DFT results

At the PBE level, tetragonal SnCsBrCl₂ in No. 123 shows a formation energy of -1.44 eV/atom.

At the PBE+D3(BJ) level, tetragonal Cd₃S₂Se in No. 119 shows a formation energy of -0.68 eV/atom.

According to PBEsol, orthorhombic In₃P₂As in No. 31 has a formation energy of -0.19 eV/atom.

According to rSCAN, WMoN2 in P-3m1 (remark: doubtful: it includes the strain energy of another functional's geometry) has a formation energy of -0.44 eV/atom.

According to revPBE, rhombohedral copper niobium sulfide (CuNbS₃) in No. 161 (remark: doubtful: it includes the strain energy of another functional's geometry) has a formation energy of -0.53 eV/atom.

At the PBEsol level, monoclinic scandium yttrium tantalum oxide (ScYTa₂O₈) in No. 5 (remark: doubtful: it includes the strain energy of another functional's geometry) shows a formation energy of -3.29 eV/atom.

According to LDA, cubic MnFe₃ intermetallic in No. 221 (remark: doubtful: it includes the strain energy of another functional's geometry) has a formation energy of 0.32 eV/atom.

At the LDA level, orthorhombic titanium vanadium silicide (Ti₃VSi₄) in No. 47 shows a formation energy of -0.57 eV/atom.

According to MACE-MPA-0 (machine-learned potential), monoclinic tin cadmium oxide (SnCdO₂) in No. 6 has a formation energy of -1.23 eV/atom.

According to LDA, cubic niobium nitride (NbN) in No. 225 (remark: doubtful: the pseudopotential, basis or grid may have caused an error) has a formation energy of -1.28 eV/atom. Measurements on NbN (phase not stated) find a formation enthalpy of -59 kcal/mol (298 K).

At the PBEsol level, tetragonal ordered Cs₀.₅Na₀.₅PbBr₃ in No. 123 shows a formation energy of -1.24 eV/atom.

At the vdW-DF-C09 level, cubic calcium zirconium tin oxide (Ca₂ZrSnO₆) in No. 225 (remark: doubtful: it includes the strain energy of another functional's geometry) shows a formation energy of -2.89 eV/atom.

At the LDA level, rhombohedral yttrium gallium aluminum oxide (YGaAl₂O₆) in No. 155 (R32 ordered phase, 0% dissimilar pairs) (remark: doubtful: it includes the strain energy of another functional's geometry) shows a formation energy of -3.09 eV/atom.

At the MACE-MPA-0 (machine-learned potential) level, orthorhombic titanium aluminum nitride (TiAl₂N₃) in No. 59 shows a formation energy of -1.35 eV/atom.

According to PW91, rhombohedral ordered AlP₀.₅As₀.₂₅Sb₀.₂₅ in No. 160 (remark: doubtful: it includes the strain energy of another functional's geometry) has a formation energy of -0.47 eV/atom.

According to PBE+U, orthorhombic potassium iron aluminum fluoride (K₂FeAlF₇) in No. 74 has a formation energy of -3.29 eV/atom.

At the PET-MAD-S 1.6 (machine-learned potential) level, cubic TiTa intermetallic in No. 221 shows a formation energy of 0.09 eV/atom.

According to PBE+D3(BJ), hexagonal ordered Mo₀.₅W₀.₅PI in No. 187 has a formation energy of 0.06 eV/atom.

According to PBE, tetragonal Zr₃Hf₃SiN₇ in No. 107 has a formation energy of -1.42 eV/atom.

At the PBE level, orthorhombic Ti₃Hf₂SiCN₃ in No. 44 shows a formation energy of -1.28 eV/atom.

According to PBEsol, TiCuAl2 in P4/mmm has a formation energy of -0.40 eV/atom.

At the PBEsol level, trigonal AlIn₂N₂Sb in No. 156 shows a formation energy of -0.34 eV/atom.

At the r²SCAN level, monoclinic calcium lanthanum lithium germanide (CaLaLi₄Ge₄) in No. 12 (remark: doubtful: it includes the strain energy of another functional's geometry) shows a formation energy of -0.60 eV/atom.

At the PBE+D3(BJ) level, monoclinic TiSSe in No. 12 shows a formation energy of -1.28 eV/atom.

At the PBE level, tetragonal lanthanum ruthenium nickel silicide (La₂RuNi₃Si₄) in No. 99 shows a formation energy of -0.73 eV/atom.

At the BLYP level, monoclinic calcium zinc oxide (CaZn₅O₆) in No. 8 shows a formation energy of -1.84 eV/atom.

According to MACE-MPA-0 (machine-learned potential), antifluorite Rh₂P has a formation energy of -0.80 eV/atom.

According to SevenNet-0 (machine-learned potential), hexagonal Ru₂CoNi intermetallic in No. 187 has a formation energy of 0.14 eV/atom.

At the PBE level, Pb2HfTiO6 in Amm2 shows a formation energy of -2.46 eV/atom.

According to PBE, trigonal GeBiSb₃Te₇ in No. 156 (remark: doubtful: it includes the strain energy of another functional's geometry) has a formation energy of -0.15 eV/atom.

According to PBE+D3(BJ), tetragonal ordered MgSn₀.₅Si₀.₅N₂ in No. 82 (remark: doubtful: it includes the strain energy of another functional's geometry) has a formation energy of -0.85 eV/atom.

According to PBEsol, rhombohedral FeCdOS in No. 160 (remark: doubtful) has a formation energy of -0.50 eV/atom.